First-principles data

crystal	symmetry	theory	remark	result
Ni3PdSi4	Pmm2	DFT (r2SCAN)	metallic, and in good metals electrons carry most of the heat	K/G 2.55; longitudinal sound velocity vL 6.34 km/s; transverse sound velocity 3.22 km/s; Debye velocity 3.61 km/s; Debye characteristic temperature 468 K; amorphous limit of the lattice thermal conductivity 1.4 W/(m K)
MnZr2Se4	C2/m	DFT (r2SCAN)	-	average Bader charge of Mn 1.08 e; average Bader charge of Zr 1.80 e; average Bader charge of Se -1.17 e
ScMgIrPt	P4mm	DFT (r2SCAN)	-	ρ × λ (worst axis) 33.7 ×10⁻¹⁶ Ω m²
monoclinic Ge1 La6 S2 Se3	C2/m, monoclinic	r²SCAN+rVV10	-	interband part of Im ε(ω) at a photon energy of 3 eV 4.4; interband part of Im ε(ω) at a photon energy of 5 eV 7.0
rhombohedral La2 Mg16 Sn1	R3m, rhombohedral	DFT (r2SCAN)	-	D(EF) with spin-orbit interaction 0.31 per eV per atom
monoclinic Cs3 P2	C2/c, monoclinic	r²SCAN+rVV10	-	ρ × λ (worst axis) 181 ×10⁻¹⁶ Ω m²; degree of spin polarization of the current -100 %
cubic Ir1 Ru1 Sc1 Sn1	F-43m, cubic	DFT (r2SCAN)	-	G-modulus 109 GPa; Young's modulus of elasticity 276 GPa; ν 0.27; density ρ 11.7 g/cm³; bulk modulus under hydrostatic loading 198 GPa; universal anisotropy 0.03
hexagonal Cr1 Ge3 Nd1	P63/mmc, hexagonal	DFT (r2SCAN)	-	C11 181 GPa; C12 66.7 GPa; C13 33.8 GPa; C33 130 GPa; C44 44.3 GPa